Calculated properties

r²SCAN run on Sr2FeAuO6 (space group R-3, rhombohedral) (remark: not the ground state) finished: largest spin moment on one atom = 3.808 μB
PBEsol run on Ga4Al2N3AsP2 (space group R3, rhombohedral) finished: density of states within about 0.4 eV of the Fermi level = 0.091 states/eV per atom, energy of mixing from Ga4Al2N3P3 and Ga4Al2N3As3 in the R3 structure = 3.150 meV/atom
HSE06 run on InGeS3, Te substituting for S in a sheet, 16.7% Te (remark: doubtful) finished: electron affinity = 4.37 eV
HSE06 run on Y6N5F, (010) film, about 10 Å thick ({110} on the underlying cubic axes) finished: work function = 3.03 eV
HSE06 run on MgTiCu4In2 (space group P4/mmm, tetragonal), Pt incorporated on the Cu sublattice (Pt_{Cu}), 1-in-16 replacement finished: substitution energy = -1.64 eV
r²SCAN run on Cs2SeCl6 (space group Fm-3m, cubic), neutral missing Se atom (v_{Se}), 36-atom host supercell finished: mean outward shift of the defect site's first shell of neighbours = -0.130 Å, largest shift of a host atom = 0.763 Å
PBEsol run on LaCoPO (space group P4/nmm, tetragonal) finished: volume = 15.8 Å³/atom
r²SCAN run on Cu2InMnSe4 (space group I-42m, tetragonal), Ni incorporated on the Mn sublattice (Ni_{Mn}), 1-in-4 replacement finished: density of states within about 0.4 eV of the Fermi level = 0.440 states/eV per atom, spin polarisation near the Fermi level = 29.93 %, net spin moment of the cell = 14.86 μB, largest spin moment on one atom = 4.277 μB